{"formula": "ScGaAl2N4", "sg": "Pm", "case": "neutral N interstitial, 32-atom cell, from the pure elements", "xc": "DFT-LDA", "remark": "doubtful: it includes the strain energy of another functional's geometry", "formation enthalpy [eV]": 2.2}
{"formula": "NbMoS4", "sg": "Cm, no. 8", "case": "substitutional As on the S site (As(S)) (site 1 of 4), 1/24 substitution", "xc": "PET-MAD-S 1.6 (machine-learned potential)", "remark": "doubtful: it includes the strain energy of another functional's geometry", "substitutional energy [eV]": 1.7}